Comparing methods with experiment: density

BC8 Si: calculated: LAK 2.5 g/cm³; DFT-PBE 2.525 g/cm³; DFT-PBEsol 2.588 g/cm³; DFT (LDA) 2.627 g/cm³; DFT-r2SCAN 2.544 g/cm³ | measured: 2.559 g/cm³ (Si-III (gamma), cubic, metastable, after pressure release)
Ce4As3 (I-43d): calculated: r2SCAN+rVV10 7 g/cm³; DFT-r2SCAN 6.89 g/cm³ | measured: 7.028 g/cm³ (anti-Th3P4 type, X-ray diffraction)
Dy3CuSiSe7 (P63): calculated: DFT-r2SCAN 6.82 g/cm³; r2SCAN+rVV10 6.95 g/cm³; r2SCANh 6.85 g/cm³ | measured: 6.689 g/cm³ (hexagonal, calculated from X-ray cell)
PuAl4 (Imma): calculated: DFT-r2SCAN 6.22 g/cm³ | measured: 6.117 g/cm³ (X-ray density); 6.02 g/cm³ (UAl4 type, X-ray density, X-ray diffraction)